DFT results

GGA-PBEsol run on ordered GeS0.5Te0.5 [Cm, #8] finished: calculated band gap = 0.4 eV
PET-MAD-S 1.6 (machine-learned potential) run on Ag3Cl2F [I4/mmm, #139] finished: elastic constant C11 = 52.09 GPa, elastic constant C12 = 47.30 GPa, elastic constant C13 = 39.43 GPa, elastic constant C33 = 85.93 GPa, elastic constant C44 = -6.24 GPa, largest normal-mode wavenumber at the simulation cell's Brillouin-zone center = 289.9 cm^-1
GGA-PBE run on ordered NiGe0.5Si0.5 [Pmc21, #26], (010)-oriented surface, 5.7 Å slab finished: E_vac − EF = 4.3 eV
GGA-PBEsol run on cadmium stannate (Cd2SnO4) [Pbam, #55], (010)-oriented surface, 5.0 Å slab finished: conduction band minimum below the vacuum level = 4.8 eV